Ni4Si7C in P-43m; r2SCAN; centre of the filled Ni d states -3.75 eV
Ni₂Si₃P in Pn3̄m, #224; r2SCAN; centre of the filled Ni d states -3.69 eV
O1-nickel(IV) oxide; r2SCAN; centre of the filled Ni d states -2.83 eV
nickel beryllium silicide (Ni₄BeSi₇) in P4̄3m, #215; r2SCAN; centre of the filled Ni d states -3.52 eV